Simulation summary

We ran DFT (r2SCAN) on La2Pt4InSn (P-3m1, No. 164) and found that its Vzz(La) is -7.39 ×10²¹ V/m², its La-site field-gradient asymmetry parameter is 0.00, its modulus of the lanthanum nuclear quadrupole coupling e²Qq/h is 36.8 MHz, its highest nuclear quadrupole resonance frequency of lanthanum is 7.89 MHz, its Vzz(In) is 16.3 ×10²¹ V/m² and its In-site field-gradient asymmetry parameter is 0.00.
When Y2RuPtAl4 (Amm2, No. 38) is calculated with DFT (r2SCAN), the optical dielectric constant (real part, 633 nm) is -1.8 and the ε″(633 nm) is 17.